Simulation summary

Formula, System, Method, Remark, Result
α-cristobalite SiO2(101) with 4.9 single Si-OH groups per nm², "reaction O-MoCl4* + Si2H6 → O-MoHCl3* + SiH2(SiH3)Cl (ligand swap with a co-reactant; following O-H* + MoCl5 → O-MoCl4* + HCl; the grafted Mo is bonded to one O of the surface), surface cell area 1.63 nm²", transition-state theory on r²SCAN+rVV10, not checked against measurements, "log10 of the rate constant of crossing the barrier in s⁻¹ (from the adsorbed state, 300 °C) 5.5; log10 of the rate constant of crossing the barrier in s⁻¹ (from the adsorbed state, 400 °C) 6.3"
β-Si3N4(0001) with 6.0 NH2 and 6.0 NH per nm², "reaction Hf-N-H* + TaCl5 → Hf-N-TaCl4* + HCl (next cycle's ligand exchange; following N-H* + HfCl4 → N-HfCl3* + HCl and then N-HfCl3* + NH3 → N-HfCl2(NH2)* + HCl and then N-HfCl2(NH2)* + NH3 → N-HfCl(NH2)2* + HCl and then N-HfCl(NH2)2* + NH3 → N-Hf(NH2)3* + HCl; the grafted Hf is bonded to one N and two NH2 of the surface), 1.50 nm² cell", transition-state theory on ωB97M-V//r²SCAN+rVV10, r2SCAN+rVV10 missed its lab check on barriers; a higher saddle may lie on the way; other bonds change too; the products lie above the transition state, "log10 of the rate constant of crossing the barrier in s⁻¹ (from the adsorbed state, 100 °C) 5.7; log10 of the rate constant of crossing the barrier in s⁻¹ (from the adsorbed state, 200 °C) 7.5; log10 of the rate constant of crossing the barrier in s⁻¹ (from the adsorbed state, 300 °C) 8.6; log10 of the rate constant of crossing the barrier in s⁻¹ (from the adsorbed state, 400 °C) 9.5"
otherwise clean silicon (001) surface with (2×1) terraces separated by rebonded SB steps, "reaction CH3* + H* → CH4(g) (recombinative desorption) at the two atoms of the upper terrace's last dimer (Ge-CH3 and Ge-H), surface cell area 4.73 nm²", transition-state theory on rev-vdW-DF2//r²SCAN+rVV10, "r2SCAN+rVV10 missed its lab check on barriers; a higher saddle may lie on the way; other bonds change too; the steps were kept buckled, though a level form with spins is lower in some methods; the surface rearranged as it relaxed", log10 of the rate constant of crossing the barrier in s⁻¹ (400 °C) -0.8; log10 of the rate constant of crossing the barrier in s⁻¹ (600 °C) 2.6; log10 of the rate constant of crossing the barrier in s⁻¹ (800 °C) 4.6; log10 of the rate constant of crossing the barrier in s⁻¹ (1000 °C) 6.1
amorphous InGaZnO4 with 6.9 OH per nm², "reaction O-AlEt2* + H2O → O-AlEt(OH)* + C2H6 (co-reactant's ligand exchange; following O-H* + AlEt3 → O-AlEt2* + C2H6; the grafted Al is bonded to one O and one OH of the surface), 1.16 nm² cell", transition-state theory on HSE06-D3(BJ)//r²SCAN+rVV10, r2SCAN+rVV10 missed its lab check on barriers; one patch of a glass that a learned potential made; the reference surface relaxed to a lower form, "log10 of the rate constant of crossing the barrier in s⁻¹ (from the adsorbed state, 300 °C) 5.7; log10 of the rate constant of crossing the barrier in s⁻¹ (from the adsorbed state, 400 °C) 6.7"
bare GaN(10-10) surface, "reaction Sc (adatom) + Ga (top layer) → Sc (top layer) + Ga (adatom) (an adatom's exchange into the top layer), surface cell area 1.32 nm²", transition-state theory on RPBE//r²SCAN+rVV10, not checked against measurements, log10 of the rate constant of crossing the barrier in s⁻¹ (700 °C) 10.7; log10 of the rate constant of crossing the barrier in s⁻¹ (900 °C) 11.1; log10 of the rate constant of crossing the barrier in s⁻¹ (1100 °C) 11.3
monoclinic HfO2(-111) ALD starting surface with 2.3 terminal hydroxyls and 2.3 bridging hydroxyls (OH) per nm², "reaction O-H* + ZnEt2 → O-ZnEt* + C2H6 (first ligand exchange), surface cell area 1.31 nm²", transition-state theory on ωB97M-V//r²SCAN+rVV10, r2SCAN+rVV10 missed its lab check on barriers; a higher saddle may lie on the way, "log10 of the rate constant of crossing the barrier in s⁻¹ (from the adsorbed state, 100 °C) -1.4; log10 of the rate constant of crossing the barrier in s⁻¹ (from the adsorbed state, 200 °C) 1.6; log10 of the rate constant of crossing the barrier in s⁻¹ (from the adsorbed state, 300 °C) 3.7; log10 of the rate constant of crossing the barrier in s⁻¹ (from the adsorbed state, 400 °C) 5.1"
β-ZrF4(100) surface, "ligand transfer F* + AlCl(CH3)2 → Cl* + AlF(CH3)2, which hands Cl to a top Zr atom (originally bonded to 6 F), surface unit cell of 1.54 nm²", transition-state theory on HSE06-D3(BJ)//r²SCAN+rVV10, r2SCAN+rVV10 missed its lab check on barriers; a higher saddle may lie on the way; a lower path may exist; the products lie above the transition state, "log10 of the rate constant of crossing the barrier in s⁻¹ (from the adsorbed state, 150 °C) 8.4; log10 of the rate constant of crossing the barrier in s⁻¹ (from the adsorbed state, 250 °C) 9.2; log10 of the rate constant of crossing the barrier in s⁻¹ (from the adsorbed state, 350 °C) 9.7"
clean Si(001)-2×1, "reaction GeH3SiH3(g) → GeH2SiH3* + H* (dissociative adsorption) at the two atoms of one dimer (bare Si and bare Si), 2.36 nm² cell", transition-state theory on r²SCAN+rVV10, this method missed its lab check on barriers, "log10 of the rate constant of crossing the barrier in s⁻¹ (from the adsorbed state, 800 °C) 11.2; log10 of the rate constant of crossing the barrier in s⁻¹ (from the adsorbed state, 1000 °C) 11.4"
"AlN(10-10), outermost Al atoms each bonded to one NH2, outermost N atoms each bonded to one H", "reaction N-H* + HfCl4 → N-HfCl3* + HCl (first ligand exchange), surface cell area 0.93 nm²", transition-state theory on rev-vdW-DF2//r²SCAN+rVV10, r2SCAN+rVV10 missed its lab check on barriers; other bonds change too; the products lie above the transition state, "log10 of the rate constant of crossing the barrier in s⁻¹ (from the adsorbed state, 100 °C) 2.7; log10 of the rate constant of crossing the barrier in s⁻¹ (from the adsorbed state, 200 °C) 4.7; log10 of the rate constant of crossing the barrier in s⁻¹ (from the adsorbed state, 300 °C) 6.1; log10 of the rate constant of crossing the barrier in s⁻¹ (from the adsorbed state, 400 °C) 7.0"
clean Si(001)-2×1 at an in-plane strain of −3.0%, "reaction In (adatom) + Si (top layer) → In (top layer) + Si (adatom) (an adatom's exchange into the top layer), surface cell area 2.22 nm²", transition-state theory on HSE06-D3(BJ)//r²SCAN+rVV10, not checked against measurements, log10 of the rate constant of crossing the barrier in s⁻¹ (400 °C) -0.7; log10 of the rate constant of crossing the barrier in s⁻¹ (600 °C) 2.5; log10 of the rate constant of crossing the barrier in s⁻¹ (800 °C) 4.5; log10 of the rate constant of crossing the barrier in s⁻¹ (1000 °C) 5.9
Ir(111) with 1.0 F per nm² on its terrace, "etch step *Ir + *F → IrF(g) (the Ir is an adatom, and takes F from the terrace), 1.02 nm² cell", transition-state theory on RPBE//r²SCAN+rVV10, not checked against measurements; another form of the site takes a further ligand with no barrier; its electronic state is in doubt; the products lie above the transition state; the saddle may be that of another motion, log10 of the rate constant of crossing the barrier in s⁻¹ (25 °C) 6.4; log10 of the rate constant of crossing the barrier in s⁻¹ (250 °C) 9.0; log10 of the rate constant of crossing the barrier in s⁻¹ (600 °C) 10.4
"GaN (0001) (otherwise H-covered, in-plane strain: +3.0%)", "reaction NH2* + H* → NH3(g) (recombinative desorption) at two neighbouring top atoms (Ga-NH2 and Ga-H), three-quarters of the surface atoms H-terminated, A = 1.11 nm² per cell", transition-state theory on rev-vdW-DF2//r²SCAN+rVV10, r2SCAN+rVV10 missed its lab check on barriers; the products lie above the transition state, log10 of the rate constant of crossing the barrier in s⁻¹ (700 °C) 7.1; log10 of the rate constant of crossing the barrier in s⁻¹ (900 °C) 8.1; log10 of the rate constant of crossing the barrier in s⁻¹ (1100 °C) 8.7
"RuAl(110), terrace coverage 1.0 Br/nm²", "etch step *AlBr + *Br → AlBr2(g) (the Al is an adatom, and takes Br from the terrace), surface unit cell of 1.00 nm²", transition-state theory on rev-vdW-DF2//r²SCAN+rVV10, not checked against measurements; a higher saddle may lie on the way; its electronic state is in doubt; r2SCAN+rVV10's magnetism here may be an artefact; the products lie above the transition state, log10 of the rate constant of crossing the barrier in s⁻¹ (25 °C) 4.1; log10 of the rate constant of crossing the barrier in s⁻¹ (250 °C) 7.6; log10 of the rate constant of crossing the barrier in s⁻¹ (600 °C) 9.4
Al0.25Ga0.75N(0001) with co-adsorbed H on surrounding sites, "reaction CH3* + H* → CH4(g) (recombinative desorption) at two neighbouring top atoms (Ga-CH3 and Ga-H), three-quarters of the surface atoms H-terminated, A = 1.04 nm² per cell", transition-state theory on RPBE//r²SCAN+rVV10, r2SCAN+rVV10 missed its lab check on barriers; one random arrangement of the alloy, log10 of the rate constant of crossing the barrier in s⁻¹ (700 °C) 1.1; log10 of the rate constant of crossing the barrier in s⁻¹ (900 °C) 3.1; log10 of the rate constant of crossing the barrier in s⁻¹ (1100 °C) 4.6
bare (0001) surface of α-Al2O3, "reaction NH3 → NH2* + H* (dissociative adsorption), surface cell area 1.37 nm²", transition-state theory on r²SCAN+rVV10, this method missed its lab check on barriers, "log10 of the rate constant of crossing the barrier in s⁻¹ (from the adsorbed state, 100 °C) 0.6; log10 of the rate constant of crossing the barrier in s⁻¹ (from the adsorbed state, 200 °C) 2.8; log10 of the rate constant of crossing the barrier in s⁻¹ (from the adsorbed state, 300 °C) 4.3; log10 of the rate constant of crossing the barrier in s⁻¹ (from the adsorbed state, 400 °C) 5.4"
α-AlF3(01-12) with one added AlF3 unit, "ligand transfer F* + HCOOH → HCOO* + HF, which hands HCOO to the added Al atom (originally bonded to 5 F), 1.92 nm² cell", transition-state theory on HSE06-D3(BJ)//r²SCAN+rVV10, r2SCAN+rVV10 missed its lab check on barriers; a higher saddle may lie on the way; a lower path may exist; the barrier may be largely the molecule's release from another site; the products lie above the transition state, "log10 of the rate constant of crossing the barrier in s⁻¹ (from the adsorbed state, 150 °C) -11.1; log10 of the rate constant of crossing the barrier in s⁻¹ (from the adsorbed state, 250 °C) -6.3; log10 of the rate constant of crossing the barrier in s⁻¹ (from the adsorbed state, 350 °C) -3.1"
otherwise hydrogen-covered silicon (001)-(2×1) surface, "reaction SiH2Cl2(g) → SiH2Cl* + Cl* (dissociative adsorption; SiH2Cl goes to the Si atom and Cl to the Ga atom) at the two atoms of one dimer (bare Si and bare Ga), surface cell area 2.36 nm²", transition-state theory on HSE06-D3(BJ)//r²SCAN+rVV10 with a ωB97M-V cluster correction, r2SCAN+rVV10 missed its lab check on barriers, "log10 of the rate constant of crossing the barrier in s⁻¹ (from the adsorbed state, 800 °C) 9.5; log10 of the rate constant of crossing the barrier in s⁻¹ (from the adsorbed state, 1000 °C) 9.9"
"TiN(111), with a full layer of NH in the places of the next N", "reaction N-H* + InMe3 → N-InMe2* + CH4 (first ligand exchange), surface cell area 0.93 nm²", transition-state theory on rev-vdW-DF2//r²SCAN+rVV10, r2SCAN+rVV10 missed its lab check on barriers, "log10 of the rate constant of crossing the barrier in s⁻¹ (from the adsorbed state, 100 °C) 3.1; log10 of the rate constant of crossing the barrier in s⁻¹ (from the adsorbed state, 200 °C) 5.2; log10 of the rate constant of crossing the barrier in s⁻¹ (from the adsorbed state, 300 °C) 6.5; log10 of the rate constant of crossing the barrier in s⁻¹ (from the adsorbed state, 400 °C) 7.4"
otherwise hydrogen-covered silicon (001)-(2×1) surface, "reaction Cl* + H* → HCl(g) (recombinative desorption) at the two atoms of one dimer (Si-Cl and Sn-H), surface cell area 2.36 nm²", transition-state theory on r²SCAN+rVV10, this method missed its lab check on barriers; the products lie above the transition state, log10 of the rate constant of crossing the barrier in s⁻¹ (400 °C) -1.8; log10 of the rate constant of crossing the barrier in s⁻¹ (600 °C) 1.6; log10 of the rate constant of crossing the barrier in s⁻¹ (800 °C) 3.8; log10 of the rate constant of crossing the barrier in s⁻¹ (1000 °C) 5.3
"OH/H-terminated Ge(100)-(2×1), one OH and one H per dimer, with the OH groups all on one side of the row", "etch step (*Ge)2(*GeH)Ge(OH) + HF(g) + H2O(g) → (*Ge)2(*GeH)GeF + H2O(g) + H2O(g) (HF replacing OH, with H2O as the proton's relay), at a site where one Ge atom starts bonded to O at 1.80, Ge at 2.44, Ge at 2.45, Ge at 2.51 Å, 1.28 nm² cell", transition-state theory on rev-vdW-DF2//r²SCAN+rVV10, r2SCAN+rVV10 missed its lab check on barriers; the products lie above the transition state, "log10 of the rate constant of crossing the barrier in s⁻¹ (from the adsorbed state, 25 °C) 5.2; log10 of the rate constant of crossing the barrier in s⁻¹ (from the adsorbed state, 250 °C) 8.2; log10 of the rate constant of crossing the barrier in s⁻¹ (from the adsorbed state, 600 °C) 9.8"
clean silicon (001) 2×1 surface with one arsenic atom just beneath the site, "reaction GeH4(g) → GeH3* + H* (dissociative adsorption) at the two atoms of one dimer (bare Si and bare Si), surface cell area 2.36 nm²", transition-state theory on r²SCAN+rVV10, this method missed its lab check on barriers, "log10 of the rate constant of crossing the barrier in s⁻¹ (from the adsorbed state, 800 °C) 10.5; log10 of the rate constant of crossing the barrier in s⁻¹ (from the adsorbed state, 1000 °C) 10.8"
hydroxylated rutile SnO2(110) with 4.7 terminal OH and 4.7 μ-OH per nm², "reaction O-H* + O-GaMe2* → (O)2GaMe* + CH4 (later ligand exchange; following O-H* + GaMe3 → O-GaMe2* + CH4; the grafted Ga is bonded to one O and one OH of the surface), surface cell area 1.29 nm²", transition-state theory on rev-vdW-DF2//r²SCAN+rVV10, r2SCAN+rVV10 missed its lab check on barriers; other bonds change too; sensitive to the slab's thickness, log10 of the rate constant of crossing the barrier in s⁻¹ (100 °C) -2.8; log10 of the rate constant of crossing the barrier in s⁻¹ (200 °C) 0.4; log10 of the rate constant of crossing the barrier in s⁻¹ (300 °C) 2.4; log10 of the rate constant of crossing the barrier in s⁻¹ (400 °C) 3.9
adsorbate-free Ge0.875Sn0.125(001)-(2×1) with its in-plane lattice constrained to that of Ge (−1.9%), "reaction BH3(g) → BH2* + H* (dissociative adsorption) at the two atoms of one dimer (bare Ge and bare Ge), surface cell area 2.56 nm²", transition-state theory on r²SCAN+rVV10, this method missed its lab check on barriers; one random arrangement of the alloy, "log10 of the rate constant of crossing the barrier in s⁻¹ (from the adsorbed state, 300 °C) 12.0; log10 of the rate constant of crossing the barrier in s⁻¹ (from the adsorbed state, 400 °C) 12.2"
otherwise hydrogen-covered germanium (001)-(2×1) surface, "reaction BH3(g) → BH2* + H* (dissociative adsorption; BH2 goes to the Sn atom and H to the Ge atom) at the two atoms of one dimer (bare Ge and bare Sn), surface cell area 2.56 nm²", transition-state theory on r²SCAN+rVV10, this method missed its lab check on barriers, "log10 of the rate constant of crossing the barrier in s⁻¹ (from the adsorbed state, 300 °C) 11.4; log10 of the rate constant of crossing the barrier in s⁻¹ (from the adsorbed state, 400 °C) 11.6; log10 of the rate constant of crossing the barrier in s⁻¹ (from the adsorbed state, 500 °C) 11.8"